| Formula | Case | Method | Remark | Result |
|---|---|---|---|---|
| α-cristobalite SiO2(101) with 4.9 single silanols per nm² | band of the scissor of NH2 bonded to Hf and N (one mode per cell) at the reacting site after the step O-HfCl3* + N2H4 → O-HfCl2(NHNH2)* + HCl (earlier: HfCl4 binds at O-H and loses Cl as HCl), 1.6 nm² cell | PBEsol | not checked against measurements; the product may have lower forms; rough, from few k-points | infrared intensity (per cell, summed over both in-plane directions) 17 km/mol |
| aqueous half-reaction [VF3(H2O)3] + e⁻ ⇌ [VF3(H2O)3]⁻ | - | PBE0-D3(BJ)/SMD//B3LYP-D4 with no outer waters and a literature proton hydration energy | the same calculation in ωB97M-V/SMD missed its lab check; the method's mean absolute error on like measurements is 0.38 V | standard reduction potential vs SHE -1.55 V |